Calculated properties

r2SCAN+rVV10 predicts that triclinic C₁₂H₁₂I₃N₂Sb (P-1, no. 2) has an elastic constant C11 of 33.6 GPa, an elastic constant C12 of 20.7 GPa, an elastic constant C13 of 4.7 GPa, an elastic constant C22 of 35.0 GPa, an elastic constant C23 of 3.3 GPa and an elastic constant C33 of 13.3 GPa. r2SCAN meta-GGA predicts that orthorhombic DyMnB₄ (Pbam, no. 55) has an elastic constant C44 of 188 GPa, an elastic constant C55 of 188 GPa and an elastic constant C66 of 230 GPa.